Computed values

r²SCAN gives In3AlP4 (I-42m) a bulk modulus B0 of 74 GPa.

r²SCAN gives rhombohedral LaCuO3 a bulk modulus B0 of 175 GPa.

r²SCAN gives barite-type BaBeF4 a bulk modulus B0 of 61 GPa.

r²SCAN gives TaBe12 (I4/mmm) a bulk modulus B0 of 140 GPa.